First-principles data

r2SCAN run on Pt2Ni12Si7 [P-6] finished: lattice constant a = 9.899 Å, lattice constant c = 2.786 Å
r2SCAN run on Na2HOBr [P21/m] finished: theoretical widest gap near the Fermi level = 4.298 eV, theoretical gap between filled and empty levels = 4.298 eV
HSE06 run on ScWN3 [P21/m], (010) surface, 6.9 Å film finished: theoretical band gap = 2.38 eV
PBEsol run on AgFeI4 [I-4], Se substitutional on I, 25% Se doping (remark: not the ground state) finished: net spin moment of the cell = 3.97 μB, largest spin moment on one atom = 3.084 μB
HSE06 run on Pb2O3 [P21/c], (001) surface, 7.2 Å film finished: electron affinity = 4.10 eV
LDA run on AuGa5Te8 [C2], neutral Te interstitial, 56-atom cell, from the pure elements (remark: doubtful: it includes the strain energy of another functional's geometry) finished: formation energy = 1.22 eV
optB88-vdW run on TaNbW2 [F-43m], Zr substitutional on Ta, 12.5% Zr doping finished: density of states within about 0.4 eV of the Fermi level = 0.747 states/eV per atom
HSE06 run on Pb3Sn2SeTe4(110) [I4/mmm], 12.6 Å thick layer finished: theoretical smallest direct gap = 0.881 eV